DFT results

## O vacancy plus N close to the interface between orthorhombic-phase HfO₂(100) and amorphous SiO₂, 0.3 Å into the orthorhombic HfO2 from interface 1
TASK results
remark: one site in one model; shallow levels aren't counted; the defect moves or rebonds away from this site; includes a wider rearrangement of the stack; a more oxidized form may be more stable
thermodynamically stable charge state at EF = E_VBM of orthorhombic HfO₂: 5 e
stable charge state with the Fermi level at the CBM of orthorhombic HfO₂: -1 e

## O vacancy close to the o-HfO₂(100)/a-Al₂O₃ heterointerface, 2.8 Å into the orthorhombic HfO2 from interface 2, at a site bonded to 4 Hf
HSE06 results
remark: one site in one model; shallow levels aren't counted; a nearby site is lower; a lower state of another sort isn't counted
thermodynamically stable charge state at EF = E_VBM of orthorhombic HfO₂: 2 e
stable charge state with the Fermi level at the CBM of orthorhombic HfO₂: -2 e